Crystal & Symmetry & System & Theory & Strain energy E$_{s}$ [meV per atom] & Average in-plane stress (σ$_{xx}$ + σ$_{yy}$)/2 (tensile > 0) [GPa] \\
\hline
CdPb$_{2}$I$_{6}$ & P-31m & (0001) plane strained biaxially by -2.25% & PET-OMAD-S+D3(BJ) (machine-learned potential) & 3.672 & -0.733 \\